| crystal | symmetry | case | method | remark | result |
|---|---|---|---|---|---|
| W-doped Σ11(332)[1-10] symmetric tilt grain boundary in bcc Mo | - | replacing Mo, 4.3 solute atoms per nm² | r2SCAN | the solute's site lies off the boundary plane | minimum W-Mo internuclear distance 2.71 Å; Bader charge of the W solute -0.18 e; Δδ_n (normal expansion, relative to clean GB) 0.00 Å |
| surface-bound SiH3SiH2SiH2 on silicon-terminated Mo3Si(110) | - | - | r2SCAN+rVV10//rev-vdW-DF2 | the same calculation in rev-vdW-DF2 missed its lab check; an adsorbate has partly split | formation energy (reference species: SiH4(g), H2(g)) -2.07 eV |
| e + C2H5I → I + C2H5+ + 2e (dissociative ionization, gas phase) | - | parent molecule: iodoethane | B2GP-PLYP-D3(BJ)//ωB97X-D3(BJ) | this method's mean absolute error is over its lab check's limit | thermochemical reaction threshold ΔE(0 K) 10.37 eV |
| Ir | Fm-3m, No. 225 | migration of a substitutional Fe impurity atom into a neighboring V_Ir, jump vector (0, 0.5, 0.5) in fractional coordinates, jump length 2.72 Å | r2SCAN | not checked against measurements | activation barrier for the jump 1.21 eV |